DFT results

Formula	Symmetry	Case	Functional	Remark	Result
CaLa2Cu2O6	I4/mmm	-	SevenNet-0 (machine-learned potential)	-	heat of formation -2.33 eV per atom
hexagonal BInSi	No. 194	-	PBEsol	-	volume per atom 16.5 A^3/atom
AlTaO4	C2/m	+3% uniaxial strain along [010]	r²SCAN	-	computed Eg 4.42 eV
Al4SSeTe2	-	two-dimensional (2D) nanosheet	PBEsol	doubtful	VBM depth below vacuum 5.03 eV